DFT results

[DD-PBE0 on HSE06 geometries] cubic GaAs, Ga_As–B_Ga center, charge +1, spin 1/2, about Cs symmetry, nucleus: As with 4 Ga at 2.45 to 2.48 Å, 3.79 Å from the atom with the most spin, mean of 2 alike (remark: probably depends on the cell's size; the isotropic part lacks core polarization): ⁷⁵As isotropic hyperfine coupling constant a_iso = 26.1 MHz, ⁷⁵As anisotropic hyperfine constant b (A∥ = a + 2b) = 11.9 MHz